DFT results

## MgZnO2 (magnesium zinc oxide) (space group Cm), uniaxial strain ε = -1.2% along [010]
PBEsol results
effective mass of electrons: 0.26 m_e

## Li2SbAsO6 (space group R-3), R-3 ordered phase, 0% dissimilar pairs
SevenNet-l3i5 (machine-learned potential) results
total energy with respect to the R3-ordered phase: 20.63 meV/atom

## Sc2RuAlO6 (scandium ruthenium aluminum oxide) (space group I4/m)
PBE results
theoretical electronic band gap: 0.00 eV

## Nb-Mo compound Nb3Mo4 (space group C2/m)
r²SCAN results
V/N: 16.6 Å3/atom

## BiSbS3 (space group R3m)
r²SCAN+D3(BJ) results
lowest zone-center optical phonon frequency (negative if imaginary): 45.03 cm^-1

## SnGeSe2 (space group Cmc21)
rev-vdW-DF2 results
E_form: -0.34 eV atom⁻¹

## BeHg2Zn2O5 (beryllium mercury zinc oxide) (space group C2/m)
PBE results
V/N: 13.0 Å3/atom

## SnPtSe4 (tin platinum selenide), isolated sheet
PBE results
E_form: -0.38 eV atom⁻¹